Simulation summary

pre-reactive complex for gas-phase ligand exchange between RuH2Cl2 and SiH4 to form RuH3Cl and SiH3Cl, 2S+1 = 3; ωB97X-D3(BJ); Si-Cl distance (bond that the reaction forms) 3.45 Å; Si-Cl Mayer bond order (bond that the reaction forms) 0.00
product complex (PC) for the ligand exchange RhCl(PF3)2(g) + SiH2I2(g) → RhI(PF3)2(g) + SiH2ClI(g), S = 0; ωB97X-D3(BJ); Si-Cl distance (bond that the reaction forms) 2.06 Å; Si-Cl Mayer bond order (bond that the reaction forms) 1.13
PtHCl(CO)2 + SiH4 → PtH2(CO)2 + SiH3Cl TS (ligand exchange, gas phase), step 2 of 2 along the singlet reaction coordinate; ωB97X-D3(BJ); Si-Cl distance (bond that the reaction forms) 2.26 Å; Si-Cl Mayer bond order (bond that the reaction forms) 0.78
MoHCl3 + SiH4 → MoH2Cl2 + SiH3Cl TS (ligand exchange, gas phase), S = 1 pathway; ωB97X-D3(BJ); Si-Cl distance (forming bond) 2.33 Å; Si-Cl Mayer bond order (forming bond) 0.62
reactant complex of the gas-phase ligand exchange Ni(tmeda)Cl2 + SiH(CH3)3 → NiH(tmeda)Cl + SiCl(CH3)3, triplet; tmeda: tetramethylethylenediamine; ωB97X-D3(BJ); Si-Cl distance (bond that the reaction forms) 3.55 Å; Si-Cl Mayer bond order (bond that the reaction forms) 0.02
the gas-phase protolysis SiBr2Cl2 + HCl → SiBrCl3 + HBr; ωB97X-D3(BJ); Si-Cl distance (new bond in the first product) 2.02 Å; Si-Cl Mayer bond order (new bond in the first product) 1.26; Hirshfeld charge on the Si in the first product 0.32 e; H-Br distance (new bond in the second product) 1.42 Å; H-Br Mayer bond order (new bond in the second product) 0.99
gas-phase reaction SiCl2I2 + HI → SiClI3 + HCl; ωB97X-D3(BJ); Si-Cl distance (reacting bond in the first reactant) 2.03 Å; Si-Cl Mayer bond order (reacting bond in the first reactant) 1.25; Hirshfeld charge on the Si in the first reactant 0.24 e; H-I distance (reacting bond in the second reactant) 1.61 Å; H-I Mayer bond order (reacting bond in the second reactant) 0.99
gas-phase silylation TS for HfCl4 + Si2Cl6 → Hf(SiCl3)Cl3 + SiCl4, S = 0 pathway; ωB97X-D3(BJ); Si-Cl distance (forming bond) 2.10 Å; Si-Cl Mayer bond order (forming bond) 1.00